First-principles data

Crystal  Symmetry  System  Method  CO adsorption energy (HSE06+D4) [eV]
monoclinic Bi4 S9 Sb2  C2/c  (11-2) surface  the study of adsorption in HSE06+D4 (starting from r2SCAN+rVV10's structures)  -0.22
monoclinic Cs3 Ge1 Se3  C2/c  (010) surface, slab: large  the study of adsorption in HSE06+D4 (starting from r2SCAN+rVV10's structures)  -0.30
orthorhombic Al2 Mg1 N4 Si1  Pmn21  (110) surface, slab: large  the study of adsorption in HSE06+D4 (starting from r2SCAN+rVV10's structures)  -1.56
tetradymite (Bi2Te2S)  R-3m  (0001) surface, slab: large  the study of adsorption in HSE06+D4 (starting from r2SCAN+rVV10's structures)  -0.10